First-principles data

## ordered Sn0.5Si2.5N4 (Pm, No. 6), +6.75% shear strain between [010] and [001]
DD-RSH-CAM results
R(589 nm): 10.39 %
RI at 589 nm: 1.951
589 nm extinction coefficient: 0.000
RI at 193 nm: 2.350
193 nm extinction coefficient: 0.153

## Mn2IrCo2PdGa2 (P-4m2, No. 115), at 2 GPa
DFT (PBEsol) results
R(589 nm): 52.15 %
RI at 589 nm: 3.477
589 nm extinction coefficient: 3.004
RI at 193 nm: 1.617
193 nm extinction coefficient: 1.780

## TiW2Mn (P4/nmm, No. 129)
MGGAC results
R(589 nm): 54.05 %
RI at 589 nm: 4.056
589 nm extinction coefficient: 3.122
RI at 193 nm: 1.301
193 nm extinction coefficient: 3.082

## SnTe (tin(II) telluride) (P63/mmc, No. 194), started as NiAs type
OFR2 results
R(589 nm): 64.17 %
RI at 589 nm: 4.922
589 nm extinction coefficient: 4.459
RI at 193 nm: 0.525
193 nm extinction coefficient: 1.924
experiment: SnTe (Fm-3m): refractive index 6.5